DFT results

With r²SCAN+rVV10, we obtain for KRaTaS₄ in P2₁/m, monoclinic an effective electron mass in the b direction of 0.74 mₑ, a me* at 9° from c of 1.5 mₑ and a me* (9° from a*) of 3.9 mₑ. With r2SCAN, we obtain for Na₂NdDyS₄ in P2/m, monoclinic an effective electron mass in the b direction of 0.51 mₑ, an electron effective mass along the a axis of 0.52 mₑ and an effective electron mass along c* of 0.78 mₑ. With r²SCAN+rVV10, we obtain for PbOsF7 in P-1 a me* at 17° from c of 28 mₑ. With r2SCAN, we obtain for Rb₂Y₂NpO₆ in C2/m, monoclinic an effective electron mass in the b direction of 5.9 mₑ, an electron effective mass at 11° from the a axis of 10 mₑ and an electron mass 11° off the ab-plane normal of 32 mₑ. With r2SCAN, we obtain for Ga₇S₁₀ in R32, rhombohedral an electron effective mass in the ab plane of 2.3 mₑ and a c-axis electron effective mass of 0.56 mₑ. Calculations on C₂H₈NNaO₆P₂ in P1̄, triclinic with r²SCAN+rVV10 yield an electron mass 26° off the [101] direction of 0.71 mₑ, an electron mass 7° off the [110] direction of 0.76 mₑ and an electron mass 12° off the [11̄1̄] direction of 1.0 mₑ. With r²SCAN+rVV10, we obtain for Li₂ReCl₆ in R3̄, rhombohedral an electron effective mass in the ab plane of 6.4 mₑ and a c-axis electron effective mass of 10 mₑ. With r²SCAN+rVV10, we obtain for lead carbodiimide in Pnma, orthorhombic a c-axis electron effective mass of 0.45 mₑ, an electron effective mass along the a axis of 0.48 mₑ and an effective electron mass in the b direction of 0.65 mₑ. With r²SCAN+rVV10, we obtain for Cs₂MgGeTe₄ in I4̄2m, tetragonal an electron effective mass in the ab plane of 0.44 mₑ and a c-axis electron effective mass of 0.72 mₑ. Calculations on SrEu(CN₂)Cl₂ in Cm, monoclinic with r2SCAN yield an effective electron mass in the b direction of 0.51 mₑ, an effective electron mass m*e (∥ [101]) of 0.64 mₑ and an electron mass 17° off the [101̄] direction of 0.84 mₑ. With r²SCAN+rVV10, we obtain for BiCrSe₃ in P2₁/m, monoclinic an electron effective mass at 5° from the a axis of 0.34 mₑ, an effective electron mass in the b direction of 0.68 mₑ and an electron mass 5° off the ab-plane normal of 1.1 mₑ. Calculations on Rb₂LiBaCl₅ in Cmc2₁, orthorhombic with r²SCAN+rVV10 yield a c-axis electron effective mass of 0.46 mₑ, an electron effective mass along the a axis of 0.52 mₑ and an effective electron mass in the b direction of 0.54 mₑ. Calculations on YWN₃ in C2/c, monoclinic with r2SCAN yield a me* at 22° from c of 1.2 mₑ, an effective electron mass in the b direction of 1.7 mₑ and a me* (22° from a*) of 4.0 mₑ. With r2SCAN, we obtain for PuO(AsO₄) in C2/c, monoclinic a c-axis electron effective mass of 17 mₑ. With r2SCAN, we obtain for dipotassium dodecafluorododecaborate in C2/c, monoclinic an electron mass 17° off the ab-plane normal of 0.74 mₑ, an electron effective mass at 17° from the a axis of 0.76 mₑ and an effective electron mass in the b direction of 0.77 mₑ. With r²SCAN+U+rVV10, we obtain for chromium(V) fluoride in Pnma, orthorhombic an effective electron mass in the b direction of 40 mₑ. With r2SCAN, we obtain for Ba₄RhSbO₈ in Cmmm, orthorhombic a c-axis electron effective mass of 0.56 mₑ and an electron effective mass along the a axis of 0.61 mₑ. Calculations on InNpI₆ in C2, monoclinic with r²SCAN+rVV10 yield a me* (16° from a*) of 1.1 mₑ, an effective electron mass in the b direction of 2.1 mₑ and a me* at 16° from c of 2.7 mₑ. Calculations on BiS2 in C2/m with r²SCAN+rVV10 yield an effective electron mass in the b direction of 0.32 mₑ, a me* (7° from a*) of 0.45 mₑ and a me* at 7° from c of 1.4 mₑ. With r²SCAN+rVV10, we obtain for C₁₁H₁₆N₂O₄S in P2₁, monoclinic an effective electron mass in the b direction of 7.7 mₑ. Calculations on Tb₆NiBr₁₀ in P1̄, triclinic with r²SCAN+rVV10 yield a me* at 18° from c of 0.49 mₑ, a me* (21° from a*) of 0.71 mₑ and an electron effective mass at 10° from the normal to the ac plane of 1.7 mₑ. With r2SCAN, we obtain for Ca3Cu2Zn2As4 in P-3m1 an electron effective mass in the ab plane of 0.13 mₑ and a c-axis electron effective mass of 5.8 mₑ. With r²SCAN+rVV10, we obtain for C₁₀H₁₆N₂S₂ in C2/c, monoclinic a c-axis electron effective mass of 2.1 mₑ, an effective electron mass in the b direction of 5.5 mₑ and an effective electron mass along a* of 11 mₑ. With r²SCAN+U, we obtain for Co₂AlO₄ in Imma, orthorhombic a c-axis electron effective mass of 0.77 mₑ, an effective electron mass in the b direction of 1.1 mₑ and an electron effective mass along the a axis of 1.2 mₑ. With r2SCAN, we obtain for Cu₆TeSe₂ in C2/c, monoclinic a me* at 12° from c of 0.21 mₑ, a me* (12° from a*) of 0.31 mₑ and an effective electron mass in the b direction of 0.35 mₑ. Calculations on SrNdCuSe₃ in Cmcm, orthorhombic with r²SCAN+rVV10 yield an electron effective mass along the a axis of 0.35 mₑ, a c-axis electron effective mass of 1.0 mₑ and an effective electron mass in the b direction of 1.1 mₑ. With r²SCAN+U, we obtain for NiTeO₄ in Imma, orthorhombic an effective electron mass in the b direction of 0.42 mₑ, a c-axis electron effective mass of 0.66 mₑ and an electron effective mass along the a axis of 0.80 mₑ. Calculations on BaPdCl₆ in C2/c, monoclinic with r²SCAN+rVV10 yield an effective electron mass in the b direction of 1.1 mₑ, an electron mass 2° off the ab-plane normal of 1.3 mₑ and an electron effective mass at 2° from the a axis of 3.5 mₑ. With r2SCAN, we obtain for K₂Cr₂GeS₆ in C2/m, monoclinic an electron effective mass along the a axis of 1.0 mₑ, an effective electron mass in the b direction of 1.9 mₑ and an effective electron mass along c* of 11 mₑ. With r2SCAN, we obtain for rubidium hexatitanate in C2/m, monoclinic an effective electron mass in the b direction of 3.3 mₑ, an electron mass 6° off the [101̄] direction of 9.6 mₑ and an electron mass 21° off the ab-plane normal of 11 mₑ. With r²SCAN+rVV10, we obtain for K₅CuPoO₂ in P4/mmm, tetragonal an electron effective mass in the ab plane of 1.4 mₑ and a c-axis electron effective mass of 0.58 mₑ. With r²SCAN+rVV10, we obtain for NaTlHgS₂ in C2/m, monoclinic an effective electron mass in the b direction of 0.20 mₑ, an effective electron mass along a* of 0.36 mₑ and a c-axis electron effective mass of 1.2 mₑ.